Computed values

CoCrSe2 (Pmm2) was studied in r2SCAN+rVV10, where its quadrupole coupling size (Cr) equals 8.93 MHz and its highest NQR line (Cr) equals 4.47 MHz.
PbSnVCl6 (P-31c, no. 163) was studied in r2SCAN+U+rVV10, where its quadrupole coupling size (V) equals 0.023 MHz, its highest NQR line (V) equals 0.005 MHz, its field gradient Vzz (Cl) equals -8.41 ×10²¹ V/m², its field gradient's asymmetry (Cl) equals 0.74, its quadrupole coupling size (Cl) equals 16.6 MHz and its highest NQR line (Cl) equals 9.02 MHz.